DFT results

formula; system; functional; remark; result
reaction Ru(tmm)* → Ru(CH2C(CH)CH2)* + H* on Ru(10-15); tmm: trimethylenemethane; harmonic transition-state theory on optB88-vdW//rev-vdW-DF2; the same calculation in rev-vdW-DF2 missed its lab check on barriers; "log₁₀ of the forward rate constant kf (s⁻¹) at 200 °C 6.0; log₁₀ of the forward rate constant kf (s⁻¹) at 300 °C 7.2; log₁₀ of the forward rate constant kf (s⁻¹) at 400 °C 8.0; log10 of the site-normalized backward rate constant in s⁻¹ at unit coverages, 300 °C 5.8"
the reaction CH3C(O)CHCCHC* + O* → CH2C(O)CHCCHC* + OH* on Ir(111); -; harmonic transition-state theory on optB88-vdW//rev-vdW-DF2; "the same calculation in rev-vdW-DF2 missed its lab check on barriers; the barrier may be too low, as DFT didn't follow the whole path"; "200 °C forward rate constant per site at unit coverages, log10(k/s⁻¹) 1.9; 300 °C forward rate constant per site at unit coverages, log10(k/s⁻¹) 3.7; 400 °C forward rate constant per site at unit coverages, log10(k/s⁻¹) 4.9; log10 of the site-normalized backward rate constant in s⁻¹ at unit coverages, 300 °C 5.9"
scission of surface-bound CF3CO into surface-bound CF3 and CO on Rh(111) predosed with O to 6.0 atoms/nm²; 1.01 nm² cell; harmonic transition-state theory on optB88-vdW//rev-vdW-DF2; "the same calculation in rev-vdW-DF2 missed its lab check on clean surfaces' barriers; the layer rearranges into a higher form than its reference, and a lower one may exist"; "log₁₀ of the forward rate constant kf (s⁻¹) at 200 °C -2.5; log₁₀ of the forward rate constant kf (s⁻¹) at 300 °C 0.5; log₁₀ of the forward rate constant kf (s⁻¹) at 400 °C 2.6; log10 of the site-normalized backward rate constant in s⁻¹ at unit coverages, 300 °C -9.4"
the reaction MoO2Cl2* + H* → MoO2Cl* + HCl* on Mo(110) precovered with 10.7 H per nm²; 1.12 nm² cell; harmonic transition-state theory on optB88-vdW//rev-vdW-DF2; "the same calculation in rev-vdW-DF2 missed its lab check on clean surfaces' barriers; the layer rearranges into a higher form than its reference, and a lower one may exist; it may split as it lands; only an estimate, as no saddle converged; may be too fast, as any rise to the separated fragments isn't counted"; "200 °C forward rate constant per site at unit coverages, log10(k/s⁻¹) -7.3; 300 °C forward rate constant per site at unit coverages, log10(k/s⁻¹) -3.2; 400 °C forward rate constant per site at unit coverages, log10(k/s⁻¹) -0.3"
CH3NC(CH2)NCH2* → CH3NC(CH2)N* + CH2* on Si-terminated NiSi2(111); -; harmonic transition-state theory on rev-vdW-DF2; this method missed its lab check on barriers; "log₁₀ of the forward rate constant kf (s⁻¹) at 200 °C 2.5; log₁₀ of the forward rate constant kf (s⁻¹) at 300 °C 4.3; log₁₀ of the forward rate constant kf (s⁻¹) at 400 °C 5.6; log10 of the site-normalized backward rate constant in s⁻¹ at unit coverages, 300 °C 4.9"
NH3* + Cl* → NH2* + HCl* on Si-terminated tetragonal MoSi2(112); -; harmonic transition-state theory on r2SCAN+rVV10//rev-vdW-DF2; "the same calculation in rev-vdW-DF2 missed its lab check on barriers; a lower minimum lies just before the saddle"; "200 °C forward rate constant per site at unit coverages, log10(k/s⁻¹) 1.4; 300 °C forward rate constant per site at unit coverages, log10(k/s⁻¹) 3.7; 400 °C forward rate constant per site at unit coverages, log10(k/s⁻¹) 5.3"
SiBr2Cl(ads) → SiBr2(ads) + Cl(ads) on Si-terminated C54-phase TiSi2(111); -; harmonic transition-state theory on rev-vdW-DF2; this method missed its lab check on barriers; "log₁₀ of the forward rate constant kf (s⁻¹) at 200 °C 10.5; log₁₀ of the forward rate constant kf (s⁻¹) at 300 °C 10.9; log₁₀ of the forward rate constant kf (s⁻¹) at 400 °C 11.2; log10 of the site-normalized backward rate constant in s⁻¹ at unit coverages, 300 °C 11.2"
reaction of adsorbed IrCl3 with adsorbed SiCl3 to give adsorbed IrCl2 and SiCl4 on silicon-terminated IrSi(011) (lattice constants b < a < c); -; harmonic transition-state theory on optB88-vdW//rev-vdW-DF2; "the same calculation in rev-vdW-DF2 missed its lab check on barriers; a bond is so stretched that an adsorbate may be little more than its pieces; the barrier may be far too high, as the path may not begin at the reactant's lowest pose; the path may not begin at the reactant's pose; further bonds break past the saddle"; "200 °C forward rate constant per site at unit coverages, log10(k/s⁻¹) -2.7; 300 °C forward rate constant per site at unit coverages, log10(k/s⁻¹) -0.1; 400 °C forward rate constant per site at unit coverages, log10(k/s⁻¹) 1.7"
the reaction CHNH2* → NH2* + CH* on Ni/Si-terminated NiSi(010) (axes b < a < c); -; harmonic transition-state theory on RPBE//rev-vdW-DF2; -; "log₁₀ of the forward rate constant kf (s⁻¹) at 200 °C 4.1; log₁₀ of the forward rate constant kf (s⁻¹) at 300 °C 5.8; log₁₀ of the forward rate constant kf (s⁻¹) at 400 °C 7.0; log10 of the site-normalized backward rate constant in s⁻¹ at unit coverages, 300 °C 0.4"
reaction Cu(dmap)* → Cu(CH3N(CH3)CH2C(CH3)O)* + H* on Cu(111); dmap: 1-dimethylamino-2-propoxide; harmonic transition-state theory on rev-vdW-DF2; "this method missed its lab check on barriers; the barrier may be too low, as DFT didn't follow the whole path"; "log₁₀ of the forward rate constant kf (s⁻¹) at 200 °C 2.1; log₁₀ of the forward rate constant kf (s⁻¹) at 300 °C 4.2; log₁₀ of the forward rate constant kf (s⁻¹) at 400 °C 5.7; log10 of the site-normalized backward rate constant in s⁻¹ at unit coverages, 300 °C 4.6"
PF3* dissociation to PF2* + F* on Si-terminated PtSi(011) (cell axes ordered b < a < c); -; harmonic transition-state theory on RPBE//rev-vdW-DF2; the reactant is unbound in this method, so this means little; "log₁₀ of the forward rate constant kf (s⁻¹) at 200 °C 7.5; log₁₀ of the forward rate constant kf (s⁻¹) at 300 °C 8.6; log₁₀ of the forward rate constant kf (s⁻¹) at 400 °C 9.4"